Crystal & Method & Remark & Result \\
\hline
NbAl3 on c-BN(001) & r²SCAN with HSE06 band edges & this method failed its lab check & φ$_{Bn}$ 3.31 eV; φ$_{Bp}$ 2.47 eV \\
Fm-3m LaTe(100) on F-43m GaN(100) & r²SCAN+rVV10 with HSE06 band edges & this method failed a lab check: a barrier's change between two metals on one substrate & φ$_{Bn}$ 1.48 eV; φ$_{Bp}$ 1.53 eV \\
PtCoO2 on AlGaN2(0001) & r²SCAN with HSE06 band edges & this method failed its lab check & φ$_{Bn}$ 1.05 eV; φ$_{Bp}$ 3.14 eV \\
Pt$_3$Sn(111) on top of HfSiO$_4$(100) (zircon structure) & r²SCAN+rVV10 with HSE06 band edges & - & φ$_{Bn}$ 3.22 eV \\
GaSb(110) covered by Cr$_2$AlC(0001) & r²SCAN+rVV10 with HSE06 band edges & this method failed a lab check: a barrier's change between two metals on one substrate & φ$_{Bn}$ 0.38 eV; φ$_{Bp}$ 0.24 eV \\
single-layer SnSe$_2$ on a Hf(0001) electrode & r²SCAN+rVV10 with HSE06 band edges & the sheet didn't stay whole; this method failed a lab check: a barrier's change between two contacts, against spectra & φ$_{Bn}$ 0.742 eV; φ$_{Bp}$ 0.693 eV \\
a-Nb$_{0.8}$Hf$_{0.2}$O$_{2.4}$/Ge interface & r²SCAN with hybrid band edges & a learned potential made the glass; this method failed its lab check & E$_c$(Nb$_{0.8}$Hf$_{0.2}$O$_{2.4}$) - E$_c$(Ge) 1.115 eV; E$_v$(Ge) - E$_v$(Nb$_{0.8}$Hf$_{0.2}$O$_{2.4}$) 3.405 eV \\
Ga$_2$AsSb(110)–CaSi interface & r²SCAN with HSE06 band edges & this method failed a lab check: a barrier's change between two contacts on one III–V crystal; this method failed a lab check: a barrier's change between two nitrides or other such compounds on Si or Ge & φ$_{Bn}$ 0.10 eV; φ$_{Bp}$ 0.32 eV \\
GaP(001)–YRh$_2$ interface & r²SCAN with HSE06 band edges & this method failed its lab check & φ$_{Bn}$ 1.14 eV; φ$_{Bp}$ 1.09 eV \\
Re(0001) on top of CaCO$_3$(10$\bar{1}$4) (calcite structure) & r²SCAN+rVV10 with HSE06 band edges & - & φ$_{Bn}$ 3.04 eV \\
single-layer WSe$_2$ on a Re(0001) electrode & r²SCAN+rVV10 with HSE06 band edges & this method failed a lab check: a barrier's change between two contacts, against spectra & φ$_{Bn}$ 0.689 eV; φ$_{Bp}$ 1.061 eV \\
PdCu on Ga2AsSb(110) & r²SCAN with HSE06 band edges & this method failed its lab check & φ$_{Bn}$ 0.18 eV; φ$_{Bp}$ 0.23 eV \\